Simulation summary

crystal & symmetry & functional & result \\
\hline
CaNiSi2 & Cmcm & r2SCAN & elastic stiffness C11 159 GPa; elastic stiffness C12 66.3 GPa; elastic stiffness C13 37.8 GPa; elastic stiffness C22 177 GPa; elastic stiffness C23 90.7 GPa; elastic stiffness C33 204 GPa \\
Hf2TiC3 & Pnma & r2SCAN & mean Hf Bader volume 10.8 Å³; mean Ti Bader volume 8.4 Å³; mean C Bader volume 13.5 Å³ \\
GeTe3 & Pmm2 & r²SCAN+rVV10 & DOS at the Fermi level (SOC included) 0.35 per eV per atom \\
Tl6PbBr8 & R-3 & r²SCAN+rVV10 & ΔE(VB1–VB2) 0.10 eV \\
SrRuF5 & C2/c & HSE06 & calculated minimum direct energy gap 2.68 eV \\
TiMo5Ga2 & P-4m2 & r2SCAN & distance between the nearest titanium and molybdenum atoms 2.46 Å; distance between nearest molybdenum atoms 2.48 Å; distance between the nearest molybdenum and gallium atoms 2.75 Å \\
CaLaGa & P63/mmc & r2SCAN & bulk elastic modulus 42 GPa \\
Zr4Cu & I4/m & r2SCAN & spectral width of the indefinite-permittivity range 0.00 eV; average interband ε₂ between 800 and 2500 nm 49 \\
Hf3AuC2 & P63/mmc & r2SCAN & calculated band gap with SOC 0.00 eV \\
Mn3Zn5 & Cmmm & r2SCAN & lightness (L*) 80; CIELAB red-green coordinate a* 2; b* value 1; C*_ab 3 \\
C10H8I2N2O2Pb & C2/c & r²SCAN+rVV10 & pressure derivative of the band gap 34.1 meV/GPa; calculated volume deformation potential of the band gap a_V -0.43 eV; calculated hydrostatic deformation potential of the lowest direct gap (dE/d ln V) -0.43 eV; modulus of hydrostatic compression 12.6 GPa \\
NiCu & Pmma & r2SCAN & plasma frequency 5.00 eV; r.m.s. Fermi speed 3.62 ×10⁵ m/s; bulk resistivity × electron mean free path 8.14 ×10⁻¹⁶ Ω m²; lowest Drude plasma frequency 3.80 eV; ω_p,max 6.22 eV; ρλ product along the best axis 5.16 ×10⁻¹⁶ Ω m² \\